Computed values

Q: What does r2SCAN ΔSCF on r2SCAN+rVV10 geometries give for a Si atom (in ClH2Si; bonded to 2 H and Cl, and to F of the surface) of reacted SiH2Cl2 (split into ClFH2Si (with F from the slab, with no bond to the surface) and Cl (on Zn)) on fluorinated ZnO(10$\bar{1}$0) surface of wurtzite, 11.9 F per nm² (coverage 0.75 per nm²) (remark: not checked against measurements; the surface is metastable, as it has a lower form; other products may be lower)?
A: The Si 2p3/2 XPS chemical shift vs. Si bonded to 2 H and 2 Cl in SiH$_2$Cl$_2$ vapor is 0.06 eV, the ΔE$_{initial}$(Si 2p3/2) relative to Si bonded to 2 H and 2 Cl in SiH$_2$Cl$_2$(g) is 0.71 eV and the ΔBE_final(Si 2p3/2) (screening term, vs Si bonded to 2 H and 2 Cl in gas-phase SiH$_2$Cl$_2$) is -0.65 eV.

Task: estimate the PBEsol ΔSCF on r2SCAN+rVV10 geometries result for a Si atom (bonded to 3 Cl and Si) of intact adsorbed Si2Cl6 on clean (001) face of HfO$_2$ in the monoclinic phase (coverage 0.95 per nm²) (remark: not checked against measurements; the surface is metastable, as it has a lower form; at best metastable, as a reacted form is lower).
Answer: ΔE$_B$(Si 2p3/2) relative to Si coordinated by 3 Cl and one Si in Si$_2$Cl$_6$ gas -1.68 eV